DFT results

Within HSE06 on r²SCAN+rVV10 geometries, a vacuum-separated ZrO<sub>2</sub> (112) slab containing 8 cation planes and constructed from the tetragonal structure (space group P42/nmc) (+3% biaxially strained bare slab, indexed to a 3.6 × 3.6 × 5.2 Å cell) (remark: not checked against measurements; it may have no barrier to the lower form; only metastable; the k-mesh can miss a band edge) is found to have an ionisation potential averaged over the two faces of 6.62 eV, an electron affinity E<sub>vac</sub> − E<sub>C</sub> (avg. of both sides) of 1.56 eV and a calculated E<sub>gap</sub> (counting any surface states) of 5.06 eV.